Computed values

Al3ZnSc2 (space group P6_3/mmc) by DFT-HSE06 -> mean density of states in a window of roughly ±0.4 eV centred on EF 0.544 states/eV per atom
ordered Ni3In0.5Ga0.5 (space group P4/mmm) by DFT-r2SCAN -> mean density of states in a window of roughly ±0.4 eV centred on EF 0.700 states/eV per atom, spin polarization P close to the Fermi level -50.55 %, highest spin moment of any atom 0.463 μB
MAX-phase GaV2C by SCAN -> mean density of states in a window of roughly ±0.4 eV centred on EF 0.555 states/eV per atom
MnTa3 (space group P4/mmm), vanadium replacing Ta (13-fold site), 1/24 substitution by DFT-r2SCAN -> mean density of states in a window of roughly ±0.4 eV centred on EF 0.672 states/eV per atom
Zr6HfSc (space group P-6m2) by DFT (LDA) -> mean density of states in a window of roughly ±0.4 eV centred on EF 1.048 states/eV per atom
1T-PtTe2, Sb replacing Te, 1/18 substitution by DFT-PBEsol -> mean density of states in a window of roughly ±0.4 eV centred on EF 0.376 states/eV per atom
Ag2Pt7La3 (space group C2/m), Cd replacing Ag, 1/6 substitution by DFT-HSE06 (remark: doubtful: the average over energy may be far from the value at the Fermi level itself, and can even change the other way) -> mean density of states in a window of roughly ±0.4 eV centred on EF 0.414 states/eV per atom
ZrRh2Cu (space group P4/mmm), Zn substituting for Cu, 1 in 8 by DFT-HSE06 (remark: doubtful) -> mean density of states in a window of roughly ±0.4 eV centred on EF 0.430 states/eV per atom